{"formula": "SrGaGe", "sg": "#156", "xc": "r2SCAN meta-GGA", "quadrupole coupling size (Ga) [MHz]": 0.856, "highest NQR line (Ga) [MHz]": 0.428, "field gradient Vzz (Ge) [×10²¹ V/m²]": -2.04, "field gradient's asymmetry (Ge)": 0.00, "quadrupole coupling size (Ge) [MHz]": 9.66, "highest NQR line (Ge) [MHz]": 1.61}
{"formula": "MoOCl4", "sg": "#2", "xc": "r²SCAN+rVV10", "quadrupole coupling size (O) [MHz]": 1.78, "highest NQR line (O) [MHz]": 0.514}
{"formula": "CsMn2GeI8", "sg": "#12", "xc": "r²SCAN+U+rVV10", "quadrupole coupling size (Mn) [MHz]": 23.9, "highest NQR line (Mn) [MHz]": 6.79, "field gradient Vzz (Ge) [×10²¹ V/m²]": -1.35, "field gradient's asymmetry (Ge)": 0.09, "quadrupole coupling size (Ge) [MHz]": 6.39, "highest NQR line (Ge) [MHz]": 1.06}
{"formula": "CaNi2SiP", "sg": "I4mm", "xc": "r2SCAN meta-GGA", "quadrupole coupling size (Ni) [MHz]": 4.17, "highest NQR line (Ni) [MHz]": 2.10, "field gradient Vzz (Si) [×10²¹ V/m²]": 2.91, "field gradient's asymmetry (Si)": 0.00, "field gradient Vzz (P) [×10²¹ V/m²]": 4.13, "field gradient's asymmetry (P)": 0.00}
{"formula": "Ag2WS4", "sg": "P-42m", "xc": "r²SCAN+rVV10", "quadrupole coupling size (S) [MHz]": 5.92, "highest NQR line (S) [MHz]": 3.21}
{"formula": "VMnP", "sg": "#189", "xc": "r2SCAN meta-GGA", "quadrupole coupling size (Mn) [MHz]": 7.30, "highest NQR line (Mn) [MHz]": 2.14}
{"formula": "KTl2AsCl6", "sg": "#148", "xc": "r²SCAN+rVV10", "quadrupole coupling size (Cl) [MHz]": 23.7, "highest NQR line (Cl) [MHz]": 11.9}
{"formula": "SrNiZn2", "sg": "#166", "xc": "r2SCAN meta-GGA", "quadrupole coupling size (Ni) [MHz]": 7.86, "highest NQR line (Ni) [MHz]": 3.93, "field gradient Vzz (Zn) [×10²¹ V/m²]": 8.26, "field gradient's asymmetry (Zn)": 0.00, "quadrupole coupling size (Zn) [MHz]": 24.4, "highest NQR line (Zn) [MHz]": 7.31}
{"formula": "NaMgNpCl6", "sg": "#163", "xc": "r²SCAN+U", "quadrupole coupling size (Mg) [MHz]": 0.195, "highest NQR line (Mg) [MHz]": 0.059, "field gradient Vzz (Cl) [×10²¹ V/m²]": -5.17, "field gradient's asymmetry (Cl)": 0.35, "quadrupole coupling size (Cl) [MHz]": 10.2, "highest NQR line (Cl) [MHz]": 5.21}
{"formula": "SrLaGe", "sg": "#62", "xc": "r2SCAN meta-GGA", "quadrupole coupling size (La) [MHz]": 46.4, "highest NQR line (La) [MHz]": 9.78, "field gradient Vzz (Ge) [×10²¹ V/m²]": 3.69, "field gradient's asymmetry (Ge)": 0.49, "quadrupole coupling size (Ge) [MHz]": 17.5, "highest NQR line (Ge) [MHz]": 2.85}
{"formula": "Ba2Pt4Ge3As", "sg": "P-4m2", "xc": "r2SCAN meta-GGA", "quadrupole coupling size (As) [MHz]": 77.1, "highest NQR line (As) [MHz]": 38.6}
{"formula": "Cs2AuBr4", "sg": "#123", "xc": "r²SCAN+rVV10", "quadrupole coupling size (Br) [MHz]": 275, "highest NQR line (Br) [MHz]": 138}
{"formula": "Tl8SI3Cl3", "sg": "#166", "xc": "r²SCAN+rVV10", "quadrupole coupling size (I) [MHz]": 168, "highest NQR line (I) [MHz]": 49.5, "field gradient Vzz (Cl) [×10²¹ V/m²]": -1.90, "field gradient's asymmetry (Cl)": 0.76, "quadrupole coupling size (Cl) [MHz]": 3.75, "highest NQR line (Cl) [MHz]": 2.05}
{"formula": "BaGa2GeSe6", "sg": "P1", "xc": "r²SCAN+rVV10", "quadrupole coupling size (Ge) [MHz]": 4.88, "highest NQR line (Ge) [MHz]": 0.794}
{"formula": "HfCo2Si2", "sg": "#139", "xc": "r2SCAN meta-GGA", "quadrupole coupling size (Co) [MHz]": 5.92, "highest NQR line (Co) [MHz]": 1.27, "field gradient Vzz (Si) [×10²¹ V/m²]": 0.91, "field gradient's asymmetry (Si)": 0.00}
{"formula": "RbLaPdO3", "sg": "#12", "xc": "r2SCAN meta-GGA", "quadrupole coupling size (La) [MHz]": 29.2, "highest NQR line (La) [MHz]": 5.82}
{"formula": "Sr2CaSnO", "sg": "P4/mmm", "xc": "r²SCAN+rVV10", "quadrupole coupling size (Ca) [MHz]": 3.66, "highest NQR line (Ca) [MHz]": 0.784, "field gradient Vzz (Sn) [×10²¹ V/m²]": -6.52, "field gradient's asymmetry (Sn)": 0.00, "field gradient Vzz (O) [×10²¹ V/m²]": 1.70, "field gradient's asymmetry (O)": 0.00}
{"formula": "C8H10BrNO", "sg": "#2", "xc": "r²SCAN+rVV10", "quadrupole coupling size (N) [MHz]": 1.19, "highest NQR line (N) [MHz]": 0.920, "field gradient Vzz (Br) [×10²¹ V/m²]": -4.57, "field gradient's asymmetry (Br)": 0.63, "quadrupole coupling size (Br) [MHz]": 34.1, "highest NQR line (Br) [MHz]": 18.1}
{"formula": "MgVPt6", "sg": "#123", "xc": "r2SCAN meta-GGA", "quadrupole coupling size (V) [MHz]": 2.54, "highest NQR line (V) [MHz]": 0.544}
{"formula": "Ti2TcGa", "sg": "#123", "xc": "r2SCAN meta-GGA", "quadrupole coupling size (Tc) [MHz]": 20.3, "highest NQR line (Tc) [MHz]": 3.38, "field gradient Vzz (Ga) [×10²¹ V/m²]": -2.55, "field gradient's asymmetry (Ga)": 0.00, "quadrupole coupling size (Ga) [MHz]": 10.5, "highest NQR line (Ga) [MHz]": 5.26}
{"formula": "CoPtGe", "sg": "#11", "xc": "r2SCAN meta-GGA", "quadrupole coupling size (Ge) [MHz]": 14.5, "highest NQR line (Ge) [MHz]": 2.38}
{"formula": "Ca3Cu2Zn2Bi4", "sg": "#164", "xc": "r²SCAN+rVV10", "quadrupole coupling size (Zn) [MHz]": 0.635, "highest NQR line (Zn) [MHz]": 0.190}
{"formula": "La2CoGa", "sg": "#63", "xc": "r2SCAN meta-GGA", "quadrupole coupling size (Ga) [MHz]": 24.8, "highest NQR line (Ga) [MHz]": 13.7}
{"formula": "Ca2NiCuSn4", "sg": "#38", "xc": "r2SCAN meta-GGA", "quadrupole coupling size (Cu) [MHz]": 6.02, "highest NQR line (Cu) [MHz]": 3.01}
{"formula": "RbLiNpTe3", "sg": "#63", "xc": "r²SCAN+rVV10", "quadrupole coupling size (Li) [MHz]": 0.036, "highest NQR line (Li) [MHz]": 0.020}
{"formula": "PrAlH6", "sg": "#166", "xc": "r2SCAN meta-GGA", "quadrupole coupling size (H) [MHz]": 0.048, "highest NQR line (H) [MHz]": 0.044}
{"formula": "SrPdAl2", "sg": "#63", "xc": "r2SCAN meta-GGA", "quadrupole coupling size (Pd) [MHz]": 136, "highest NQR line (Pd) [MHz]": 40.3, "field gradient Vzz (Al) [×10²¹ V/m²]": 2.75, "field gradient's asymmetry (Al)": 0.01, "quadrupole coupling size (Al) [MHz]": 9.73, "highest NQR line (Al) [MHz]": 2.92}
{"formula": "Cs4Zr6BBr17", "sg": "#113", "xc": "r²SCAN+rVV10", "quadrupole coupling size (B) [MHz]": 0.065, "highest NQR line (B) [MHz]": 0.033}
{"formula": "Ag7Nb(SO4)6", "sg": "#148", "xc": "r2SCAN meta-GGA", "quadrupole coupling size (S) [MHz]": 9.03, "highest NQR line (S) [MHz]": 4.54}
{"formula": "Ca2Rh3PdSb4", "sg": "#115", "xc": "r2SCAN meta-GGA", "quadrupole coupling size (Pd) [MHz]": 54.4, "highest NQR line (Pd) [MHz]": 16.3}
{"formula": "FrTlO", "sg": "#12", "xc": "r²SCAN+rVV10", "quadrupole coupling size (O) [MHz]": 1.48, "highest NQR line (O) [MHz]": 0.429}
{"formula": "CsKReF6", "sg": "#163", "xc": "r2SCAN meta-GGA", "quadrupole coupling size (K) [MHz]": 3.16, "highest NQR line (K) [MHz]": 1.58, "field gradient Vzz (Re) [×10²¹ V/m²]": 2.76, "field gradient's asymmetry (Re)": 0.00, "quadrupole coupling size (Re) [MHz]": 129, "highest NQR line (Re) [MHz]": 38.8}